Simulation summary

Ag2HgGeTeSe3 (space group P1), (011) surface; DFT-r2SCAN; surface energy per unit area: 0.2 J m⁻²
AlSiP3 (space group Pnma), (012) surface; DFT-r2SCAN (remark: may be polar); surface energy per unit area: 0.9 J m⁻²
(110) KSc<sub>2</sub>F<sub>7</sub> surface (space group Cmmm); DFT-r2SCAN; surface energy per unit area: 0.4 J m⁻²
KScO2 (space group R-3m), (10-11) surface; DFT-r2SCAN; surface energy per unit area: 0.9 J m⁻²
(130) Ca<sub>2</sub>HgAs<sub>2</sub> surface (space group Cmc2<sub>1</sub>); r2SCAN+rVV10; surface energy per unit area: 0.8 J m⁻²
cubic Hf2TcZn(111) (space group Fm-3m); DFT-r2SCAN; surface energy per unit area: 2.1 J m⁻²
(110) Fe<sub>2</sub>Co<sub>3</sub>Al surface (space group Cmmm); DFT-r2SCAN; surface energy per unit area: 2.8 J m⁻²
Bi2GeO5 (space group Cmc21), (111) surface; r2SCAN+rVV10; surface energy per unit area: 1.1 J m⁻²
DyNiGe (space group Pnma), (201) surface, no spin; DFT-r2SCAN; surface energy per unit area: 1.5 J m⁻²
cubic Cs2LiSbCl6(110) (space group Fm-3m); DFT-r2SCAN; surface energy per unit area: 0.2 J m⁻²
Ca(SH)2 (space group Pnnm), (211) surface; DFT-r2SCAN; surface energy per unit area: 0.3 J m⁻²
(11-20) Y<sub>3</sub>Cu<sub>2</sub>Ga surface (space group P-3m1); DFT-r2SCAN; surface energy per unit area: 1.1 J m⁻²